Q: What does r2SCAN give for an O vacancy with added H near the interface of monoclinic HfO2(001) on amorphous SiO2 (0.5 Å into the monoclinic HfO2 from interface 2) (remark: one site in one model; not checked against measurements)?
A: The binding energy (positive if bound) relative to interstitial H 3.2 Å into the amorphous SiO2 (Fermi level at the CBM of monoclinic HfO2) is 1.41 eV.